Computed values

| Compound | Space group | System | Functional | Result |
|---|---|---|---|---|
| rhombohedral BaTiO3 | R3m | Br substituting for O, 1 in 21 | r²SCAN | lattice constant a 5.796 angstrom; cell parameter along the c axis 7.088 angstrom; average bond length at the dopant site (2 nearest neighbors) 2.487 angstrom; relative change in volume per atom 5.148 % |
| monoclinic Cu2HgSiSeTe3 | Cm | Hg-site In, 1 out of 4 | r²SCAN | lattice constant a 8.682 angstrom; b-axis lattice constant 8.612 angstrom; cell parameter along the c axis 7.150 angstrom; average bond length at the dopant site (4 nearest neighbors) 2.870 angstrom; relative change in volume per atom 0.890 % |
| Fe2Ir | C2/m | - | r²SCAN | lattice constant a 9.365 angstrom; b-axis lattice constant 2.888 angstrom; cell parameter along the c axis 6.033 angstrom; mass per unit volume 13.07 g/cm³; average nearest-neighbor distance ⟨d_NN⟩ 2.520 angstrom; β (conventional cell) 108.8 deg |
| rhombohedral Co4Pd | R-3m | - | GGA-PBEsol | lattice constant a 2.539 angstrom; cell parameter along the c axis 30.69 angstrom; mass per unit volume 9.950 g/cm³; average nearest-neighbor distance ⟨d_NN⟩ 2.440 angstrom; min. internuclear distance 2.415 angstrom |